DFT results

- RhCoAs₂ (P2₁/m): PET-OMat-S (machine-learned potential) formation energy -0.37 eV/atom
- Y₂CsH₇ (Cmmm): HSE06 hybrid DFT formation energy -0.47 eV/atom
- SnGaTi₄ (P6̄m2): MS-PBEl formation energy -0.42 eV/atom
- SnInSb (Cm): r2SCAN meta-GGA (remark: doubtful: it includes the strain energy of another functional's geometry) formation energy 0.03 eV/atom
- Cs2NaLi2Br5 (P-1): r2SCAN meta-GGA formation energy -1.95 eV/atom
- MgHf3N (Pm-3m): DFT (PBEsol) formation energy -0.75 eV/atom
- InGa₂AgSc₄ (R3̄m): DFT (PBEsol) formation energy -0.51 eV/atom
- CrSn2 (Fddd): SevenNet-0 (machine-learned potential) formation energy 0.07 eV/atom
- Be2CuScTe4 (Ama2): SevenNet-0+D3(BJ) (machine-learned potential) formation energy -0.40 eV/atom
- SnTiS₂Se₂ (P3̄m1): rev-vdW-DF2 formation energy -0.83 eV/atom
- Ag2Li2MoO4 (C2/m): r2SCAN meta-GGA formation energy -1.44 eV/atom
- C4H5N3Se (P-1): SOGGA11 (remark: doubtful: it includes the strain energy of another functional's geometry) formation energy 0.14 eV/atom
- GaCr₃Mn₂S₈ (R3̄m): DFT (PBEsol) (remark: not the ground state) formation energy -0.66 eV/atom
- Bi₈Te₃ (R3̄m): DFT-LDA (remark: doubtful: it includes the strain energy of another functional's geometry) formation energy -0.08 eV/atom
- GaNiIrMg (F4̄3m): RPA@r2SCAN (remark: doubtful: it includes the strain energy of another functional's geometry) formation energy -0.42 eV/atom
- Sc3IrCuNiAl3 (P-62m): r2SCAN meta-GGA formation energy -0.70 eV/atom
- Al₄Ti₃ (I4/mmm): BEEF-vdW formation energy -0.21 eV/atom
- Hf₆CSb (R3̄): MACE-MPA-0 (machine-learned potential) formation energy -0.37 eV/atom
- Ir₂MoCr (P2/m): DFT (PBEsol) formation energy -0.26 eV/atom
- C₆H₁₀Cl₄N₄Ni (P1̄): rVV10 formation energy -0.28 eV/atom
- Hf2Ga3 (P-1): DFT (PBEsol) (remark: doubtful: it relaxed to a cell whose proportions differ from the given one's by over 8%) formation energy -0.36 eV/atom
- Ga2As2Se3Te3 (P2/m): rVV10 formation energy -0.13 eV/atom
- MgSc2Ni (P4/mmm): DFT (PBEsol) formation energy -0.28 eV/atom
- AlRu₂Y₃ (P4/mmm): DFT (PBEsol) formation energy -0.34 eV/atom
- V₃Mg₂O₈ (C2/m): r2SCAN meta-GGA formation energy -2.78 eV/atom
- ordered Cd₀.₈Zn₀.₂O (R3m): r2SCAN meta-GGA formation energy -1.23 eV/atom
- PuSi₂ (P6/mmm): rMS-RPBEl (remark: not the ground state) formation energy -0.51 eV/atom
- Zr₆SiP₂ (P6̄2m): r2SCAN meta-GGA formation energy -1.05 eV/atom
- ZnHgMg₂SeTe₃ (Pmm2): HSE06 hybrid DFT formation energy -0.78 eV/atom
- HgAuZr₄C₂ (P6̄m2): r2SCAN meta-GGA formation energy -0.78 eV/atom
- Al₆Cu₂AgPt (P3m1): r2SCAN+rVV10 formation energy -0.35 eV/atom
- Hg₂SnPb₂Se₅ (I4mm): r2SCAN meta-GGA formation energy -0.38 eV/atom